{"compound": "ordered Ge0.25Si0.75", "space_group": "#166", "system": "neutral vacancy on the silicon sublattice (next to 4 Si), supercell size: 32 atoms, chemical potential limit: Ge-rich", "method": "DFT-PBE", "defect formation enthalpy ΔHf [eV]": 3.1}
{"compound": "ordered Sn0.5Si0.5O2", "space_group": "#113", "system": "neutral vacancy on the silicon sublattice, 24-atom supercell, elemental reference states", "method": "SCAN", "remark": "doubtful: it includes the strain energy of another functional's geometry", "defect formation enthalpy ΔHf [eV]": 14.4}
{"compound": "β-Ge3N4", "space_group": "P63/m", "system": "neutral Cu interstitial, 28-atom cell, N-rich", "method": "DFT-PBE", "remark": "doubtful: it includes the strain energy of another functional's geometry", "defect formation enthalpy ΔHf [eV]": 3.3}
{"compound": "ordered AlAs0.5Sb0.5", "space_group": "#156", "system": "neutral arsenic self-interstitial, 36-atom supercell, elemental reference states", "method": "PBE+D4", "remark": "doubtful: it includes the strain energy of another functional's geometry", "defect formation enthalpy ΔHf [eV]": 1.9}
{"compound": "Pt", "space_group": "Fm-3m", "system": "neutral N interstitial, 27-atom cell, from the pure elements", "method": "DFT-PBE", "remark": "doubtful: it includes the strain energy of another functional's geometry", "defect formation enthalpy ΔHf [eV]": 3.4}
{"compound": "In2GaP3", "space_group": "P3m1", "system": "neutral P vacancy (next to 1 Ga and 3 In), under +0.5% of biaxial strain in the (0001) plane ({111} on the underlying cubic axes), 24-atom cell, from the pure elements", "method": "DFT-PBEsol", "remark": "doubtful", "defect formation enthalpy ΔHf [eV]": 2.4}
{"compound": "ordered Ga0.5Al0.5N", "space_group": "#156", "system": "neutral antisite gallium on the aluminum sublattice, in-plane strain: -2% biaxial, plane: (0001), cell size: 36 atoms, μi = μi(pure element)", "method": "DFT (LDA)", "remark": "doubtful: it includes the strain energy of another functional's geometry", "defect formation enthalpy ΔHf [eV]": 1.8}
{"compound": "YSc3InN5", "space_group": "#8", "system": "neutral vacancy on the nitrogen sublattice (next to 1 In and 5 Sc), 30-atom supercell, elemental reference states", "method": "LAK", "remark": "doubtful: it includes the strain energy of another functional's geometry", "defect formation enthalpy ΔHf [eV]": 3.7}
{"compound": "cubic BaZrO3", "space_group": "#221", "system": "neutral vacancy on the barium sublattice, 35-atom supercell, elemental reference states", "method": "SevenNet-0 (machine-learned potential)", "defect formation enthalpy ΔHf [eV]": 7.8}
{"compound": "RuCuAl2", "space_group": "#65", "system": "neutral antisite ruthenium on the copper sublattice (next to 8 Al, 3 Cu and 3 Ru), 32-atom supercell, elemental reference states", "method": "PET-OMAD-S (machine-learned potential)", "defect formation enthalpy ΔHf [eV]": -0.7}
{"compound": "ordered In0.5Ga0.5Se", "space_group": "#187", "system": "neutral antisite indium on the gallium sublattice, 32-atom supercell, elemental reference states", "method": "PBE+D3(BJ)", "defect formation enthalpy ΔHf [eV]": 0.2}
{"compound": "ordered Hf0.5Zr0.5N", "space_group": "#187", "system": "neutral nitrogen self-interstitial, 36-atom supercell, elemental reference states", "method": "DFT-PBE", "remark": "doubtful: it includes the strain energy of another functional's geometry", "defect formation enthalpy ΔHf [eV]": 3.3}
{"compound": "hexagonal LaCl3", "system": "neutral vacancy on the lanthanum sublattice, supercell size: 24 atoms, chemical potential limit: La-rich", "method": "DFT-PBE", "defect formation enthalpy ΔHf [eV]": 12.6}
{"compound": "LaSbTe", "space_group": "#129", "system": "neutral vacancy on the tellurium sublattice, 24-atom supercell, elemental reference states", "method": "DFT-PBEsol", "defect formation enthalpy ΔHf [eV]": 2.6}
{"compound": "YLuCl6", "space_group": "#174", "system": "neutral vacancy on the chlorine sublattice (next to 8 Cl, 2 Lu and 1 Y), 24-atom supercell, elemental reference states", "method": "DFT-PBEsol", "remark": "doubtful: it relaxed to a cell whose proportions differ from the given one's by over 8%", "defect formation enthalpy ΔHf [eV]": 3.9}
{"compound": "Ta4N5", "space_group": "I4/m", "system": "neutral N interstitial, 36-atom cell, Ta-rich", "method": "DFT (LDA)", "remark": "doubtful: it includes the strain energy of another functional's geometry", "defect formation enthalpy ΔHf [eV]": 4.3}
{"compound": "tetragonal ZrO2", "system": "neutral vacancy on the zirconium sublattice, supercell size: 24 atoms, chemical potential limit: Zr-rich", "method": "DFT-PBE", "defect formation enthalpy ΔHf [eV]": 15.9}
{"compound": "ordered Sn0.2Si0.8C", "space_group": "#160", "system": "neutral copper at an interstitial site, 40-atom supercell, elemental reference states", "method": "DFT-r2SCAN", "defect formation enthalpy ΔHf [eV]": 5.5}
{"compound": "ordered SnGe0.5Si1.5N4", "space_group": "#6", "system": "neutral vacancy on the nitrogen sublattice (site 1 of 8), 28-atom supercell, elemental reference states", "method": "SevenNet-l3i5 (machine-learned potential)", "defect formation enthalpy ΔHf [eV]": 2.9}
{"compound": "ordered Al0.75In0.25P0.5Sb0.5", "space_group": "#1", "system": "neutral antisite indium on the aluminum sublattice (site 1 of 3), 32-atom supercell, elemental reference states", "method": "DFT-PBEsol", "remark": "doubtful: it includes the strain energy of another functional's geometry", "defect formation enthalpy ΔHf [eV]": 0.4}
{"compound": "Ga2AlAs3", "space_group": "#6", "system": "neutral vacancy on the arsenic sublattice (site 5 of 6), 24-atom supercell, elemental reference states", "method": "PET-OMAD-S+D3(BJ) (machine-learned potential)", "defect formation enthalpy ΔHf [eV]": 2.9}
{"compound": "CaZrNb2O8", "space_group": "C2", "system": "neutral O vacancy (site 3 of 4), 24-atom cell, from the pure elements", "method": "vdW-DF", "remark": "doubtful: it includes the strain energy of another functional's geometry", "defect formation enthalpy ΔHf [eV]": 6.0}
{"compound": "Ge11Si", "space_group": "#1", "system": "neutral vacancy on the germanium sublattice (site 2 of 11), supercell size: 24 atoms, chemical potential limit: Si-rich", "method": "DFT-PBE", "defect formation enthalpy ΔHf [eV]": 2.2}
{"compound": "Al2AsP", "space_group": "P-4m2", "system": "neutral As vacancy, 32-atom cell, from the pure elements", "method": "PET-OMat-S (machine-learned potential)", "defect formation enthalpy ΔHf [eV]": 3.6}
{"compound": "YScSiO5", "space_group": "#5", "system": "neutral yttrium self-interstitial, 32-atom supercell, elemental reference states", "method": "DFT-PBEsol", "defect formation enthalpy ΔHf [eV]": 4.0}
{"compound": "WSe2", "space_group": "#194", "system": "neutral lithium at an interstitial site, (0001) biaxial strain ε = -4.5%, 24-atom cell, Se-rich limit", "method": "PBE+D3(BJ)", "defect formation enthalpy ΔHf [eV]": 0.1}
{"compound": "TaS2", "system": "neutral S vacancy in a sheet, 36-atom cell, S-rich", "method": "DFT (LDA)", "remark": "doubtful", "defect formation enthalpy ΔHf [eV]": 2.4}
{"compound": "Hf2CN", "space_group": "#10", "system": "neutral vacancy on the hafnium sublattice (site 1 of 4), 24-atom supercell, elemental reference states", "method": "SevenNet-l3i5 (machine-learned potential)", "defect formation enthalpy ΔHf [eV]": 5.1}
{"compound": "1T-SnSe2", "system": "neutral antisite tin on the selenium sublattice, supercell size: 27 atoms, chemical potential limit: Se-rich", "method": "SevenNet-0+D3(BJ) (machine-learned potential)", "defect formation enthalpy ΔHf [eV]": 1.7}
{"compound": "TaWS2Se2", "space_group": "#156", "system": "neutral antisite tantalum on the tungsten sublattice, 24-atom supercell, elemental reference states", "method": "r2SCAN+D3(BJ)", "defect formation enthalpy ΔHf [eV]": -0.9}
{"compound": "perovskite KNiF3", "space_group": "#221", "system": "neutral vacancy on the nickel sublattice, 40-atom supercell, elemental reference states", "method": "r2SCAN+rVV10", "defect formation enthalpy ΔHf [eV]": 4.7}
{"compound": "As2Sb2Se3Te3", "space_group": "Cm", "system": "neutral As-on-Sb antisite (site 1 of 2), 30-atom cell, from the pure elements", "method": "SevenNet-l3i5 (machine-learned potential)", "remark": "doubtful: it includes the strain energy of another functional's geometry", "defect formation enthalpy ΔHf [eV]": 0.1}